[PBEsol] Ti2Al (P63/mmc, no. 194): E_form = -0.31 eV/atom
[MS1] La2AuP2O (C2/m, no. 12) (remark: doubtful: it includes the strain energy of another functional's geometry): E_form = -1.86 eV/atom
[mBEEF] PbBi2Te3Se (Pm, no. 6) (remark: doubtful: it includes the strain energy of another functional's geometry): E_form = -0.28 eV/atom
[MACE-MPA-0 (machine-learned potential)] SrCuMnTe3 (P21/m, no. 11): E_form = -0.66 eV/atom
[optPBE-vdW] ordered Hf0.5Ti0.5Se2 (C2/m, no. 12), two-dimensional structure, 1 monolayer: E_form = -1.17 eV/atom
[r²SCAN+rVV10] HfPdAu2 (Pmmn, no. 59): E_form = -0.66 eV/atom
[HSE06] Cd2PbGeP4 (I-4, no. 82): E_form = -0.04 eV/atom
[PBEsol] VMo4Sn (Cmmm): E_form = 0.07 eV/atom
[PET-OMAD-S (machine-learned potential)] LiMgRh8Zn2Ga4 (I4/mmm, no. 139): E_form = -0.61 eV/atom
[r²SCAN+rVV10] Ba2Zr3O8 (C2/m) (remark: doubtful: it includes the strain energy of another functional's geometry): E_form = -3.64 eV/atom
[PBEsol] Sn4SO7 (R3, no. 146): E_form = -1.39 eV/atom
[HSE06] Pd2Cu7Al3 (Imm2, no. 44) (remark: doubtful: it includes the strain energy of another functional's geometry): E_form = -0.38 eV/atom